Simulation summary

Mo(CO)6 adsorbed on a full inhibitor layer of trimethoxy(phenyl)silane (bound by SiPh(OMe)3 → SiC8H11O2* + CH3O*; 1.1 per nm²) on TiN(100) (clean surface) (1.78 nm² cell) was studied in r2SCAN+rVV10, where its closest approach of the molecule's O to any surface Ti atom equals 2.27 Å, its Mo height of the precursor above the pristine layer's top heavy atom equals 0.5 Å and its net Bader charge of the adsorbed molecule equals -0.60 e. The reaction SiMe2(C2H4CF3)(NMe2) → SiMe2(C2H4CF3)* + NMe2* (SiMe2(C2H4CF3)(NMe2) = (dimethylamino)dimethyl(3,3,3-trifluoropropyl)silane) on amorphous HfO2 surface with an OH density of 6.7 nm⁻² (1.19 nm² cell, gas at 10 Pa) was studied in transition-state theory on rev-vdW-DF2//r2SCAN+rVV10 (remark: this method missed its lab check on sticking probabilities; one patch of a glass that a learned potential made; other bonds change too; the product can fall back, so it assumes a further step that takes 1 s; the saddle covers only part of the step; with estimated vibrations), where its log10 of the net rate per site in s⁻¹ at 150 °C, for this reaction in the absence of competing ones equals -14.5, its log10 of the net rate per site in s⁻¹ at 250 °C, for this reaction in the absence of competing ones equals -15.0, its log10 of the net rate per site in s⁻¹ at 350 °C, for this reaction in the absence of competing ones equals -15.3 and its log10 of the net rate per site in s⁻¹ at 450 °C, for this reaction in the absence of competing ones equals -15.5.